DFT results

[r2SCAN+rVV10] W (110), bare, reaction [C6H5N]H* + Ta(NtBu)(NMe2)3 → [C6H5N]Ta(NtBu)(NMe2)2* + HNMe2 (Ta(NtBu)(NMe2)3 = (tert-butylimido)tris(dimethylamido)tantalum) at a full inhibitor layer of aniline (bound by aniline → C6H6N* + ½ H2; 2.7 per nm²), 1.48 nm² supercell: q_Bader of the reacting H atom at the transition state = 0.43 e, q_Bader of the reacting Ta atom at the transition state = 2.45 e
[rev-vdW-DF2//r2SCAN+rVV10] Ru (10-10), bare, reaction MoCl5 → MoCl4* + Cl* at a full inhibitor layer of aniline (bound by aniline → C6H6N* + ½ H2; 3.3 per nm²), 0.92 nm² supercell (remark: not checked against measurements; its electronic state is in doubt; r2SCAN+rVV10's magnetism here may be an artefact; the adsorbed precursor is ionized, so this holds only at about one per cell; the inhibitors move aside, over an unknown barrier): ΔE‡ (from the adsorbed state) = 1.03 eV
[r2SCAN+rVV10] hydroxylated monoclinic ZrO2(-111), with 4.5 bridging OH per nm², carrying the product of Ru(C6H6)(chd) → Ru(C6H6)* + chd, reaction Ru(C6H6)* + H2 → RuH(C6H6·H)*, 1.33 nm² supercell (remark: not checked against measurements; a lower path may exist): ΔE‡ (from the adsorbed state) = 0.46 eV, saddle-point energy relative to the isolated reactants = 0.28 eV
[transition-state theory on rev-vdW-DF2//r2SCAN+rVV10] Cu (111), bare, reaction [C3H2N2]H* + Ru(EtCp)2 → [C3H2N2]Ru(EtCp)* + EtCpH (Ru(EtCp)2 = bis(ethylcyclopentadienyl)ruthenium) at a full inhibitor layer of imidazole (bound by imidazole → C3H3N2* + ½ H2; 6.1 per nm²), less one molecule per cell,, lateral cell area 1.48 nm², under 10 Pa of gas (remark: not checked against measurements; a higher saddle may lie on the way; a spectator ligand has slipped on or left its metal; an unconfirmed saddle; with estimated vibrations): log10 of the first-order rate constant for reaction of the adsorbed species, in s⁻¹, at 250 °C = -20.5
[rev-vdW-DF2//r2SCAN+rVV10] Si-CH3-terminated amorphous SiO2 (4.1 groups per nm²), bis(cyclopentadienyl)ruthenium adsorbed, 1.45 nm² supercell (remark: not checked against measurements; one patch of a glass that a learned potential made; the slab may have a lower form): energy of molecular adsorption, with negative values meaning bound = -0.49 eV
[ωB97M-V//r2SCAN+rVV10] amorphous HfO2 surface with an OH density of 6.7 nm⁻², reaction Hf(NMe2)4 → HfC8H24N4(H)* (in which the surface's O-H bond parts, with what it took from the surface in brackets; Hf(NMe2)4 = tetrakis(dimethylamido)hafnium) at a full inhibitor layer of octylphosphonic acid (bound by OctPO3H2 + OH* → PC8H17O3* + H* + H2O; 5.0 per nm²), less one molecule per cell,, 1.19 nm² supercell (remark: not checked against measurements; from a constrained structure, not a true saddle; one patch of a glass that a learned potential made; the reference layer relaxed to a lower form): saddle-point energy relative to the isolated reactants = 2.54 eV, ΔE‡ (from the adsorbed state) = 3.37 eV
[r2SCAN+rVV10] amorphous Al2O3 with a surface F density of 7.2 nm⁻², tetrakis(ethylmethylamido)hafnium adsorbed, 2.22 nm² supercell (remark: includes a rearrangement of the surface; one patch of a glass that a learned potential made; the slab has a lower form): shortest adsorbate–surface N–Al distance (N of the adsorbate, Al of the surface) = 1.94 angstrom, shortest adsorbate–surface Hf–F distance (Hf of the adsorbate, F of the surface) = 2.14 angstrom, relative lengthening of the molecule's most elongated Hf-N bond upon adsorption = 11 %, net charge of the adsorbed molecule by Bader charge analysis = 0.05 e
[HSE06-D3(BJ)//r2SCAN+rVV10] 4H-SiC(0001) with each outermost Si atom capped by a single OH, reaction O-H* + HfCp(NMe2)3 → O-Hf(C5H5)(NMe2)2* + HNMe2 (HfCp(NMe2)3 = (cyclopentadienyl)tris(dimethylamido)hafnium), 0.98 nm² supercell (remark: not checked against measurements; on the hexagonally stacked one of this polytype's two terraces): ΔE, separated reactants → separated products = -0.93 eV, ΔEr for non-interacting reactants going to non-interacting products, with the surface annealed = -1.06 eV
[rev-vdW-DF2//r2SCAN+rVV10] TiN (100), bare, SiH3(NSi2H6) adsorbed on a full inhibitor layer of butanethiol (bound by BuSH → C4H9S* + ½ H2; 5.6 per nm²), less one molecule per cell,, 1.78 nm² supercell (remark: not checked against measurements; its electronic state is in doubt; the reference layer relaxed to a lower form): energy of molecular adsorption, with negative values meaning bound = -0.38 eV
[RPBE//r2SCAN+rVV10] Mo (110), bare, reaction C6H5* + H2 → C6H6 + H* at a full inhibitor layer of C6H6 (bound by C6H6 → C6H5* + ½ H2; 2.6 per nm²), 1.54 nm² supercell (remark: r2SCAN+rVV10 missed its lab check on layers' densities and losses; a lower path may exist): ΔE‡ (from the adsorbed state) = 0.72 eV, saddle-point energy relative to the isolated reactants = 0.79 eV, largest Ea from a path minimum = 0.88 eV
[optB88-vdW//r2SCAN+rVV10] hydroxylated hexagonal La2O3(0001), with 10.0 OH per nm², tetrakis(dimethylamido)hafnium adsorbed on a full inhibitor layer of butanethiol (bound by BuSH + OH* → C4H9S* + H2O; 5.8 per nm²), less one molecule per cell,, 1.20 nm² cell (remark: not checked against measurements; the slab has a lower form; the surface has many forms, and lower ones may exist): energy of molecular adsorption, with negative values meaning bound = -1.01 eV
[transition-state theory on rev-vdW-DF2//r2SCAN+rVV10] Ir (111), bare, reaction [C4H9S]* + MoO2Cl2 → Cl* + [C4H9S]MoO2Cl at a full inhibitor layer of butanethiol (bound by BuSH → C4H9S* + ½ H2; 5.7 per nm²), less one molecule per cell,, lateral cell area 1.59 nm², under 10 Pa of gas (remark: not checked against measurements; from a constrained structure, not a true saddle; the adsorbed precursor is ionized, so this holds only at about one per cell; the products lie above the transition state; the top may be a constrained point on the way into the layer; with estimated vibrations): log10 of the first-order rate constant for reaction of the adsorbed species, in s⁻¹, at 400 °C = 7.7